{"formula": "ScPtIn2", "sg": "I4/mmm, No. 139", "case": "(100) surface, film thickness 4.5 Å", "xc": "r²SCAN+SOC", "calculated E_gap [eV]": 0.00}
{"formula": "Ti3FeAl3Si2", "sg": "P-62m, No. 189", "xc": "MS0", "remark": "doubtful: it includes the strain energy of another functional's geometry", "ΔHf [eV atom⁻¹]": -0.45}
{"formula": "Pd5Sn7", "sg": "I4mm, No. 107", "case": "neutral vacancy on the palladium sublattice (V_{Pd}) (10-fold site), supercell size: 36 atoms", "xc": "rVV10", "electronic DOS in a window of about ±0.4 eV centered on the Fermi energy [states/eV per atom]": 0.389}
{"formula": "ZrTiZn4Al10", "sg": "P-1, No. 2", "xc": "PET-OMAD-S (machine-learned potential)", "remark": "doubtful", "polycrystalline shear wave velocity [km s⁻¹]": 2.823, "Debye temperature from elastic constants [K]": 372.7}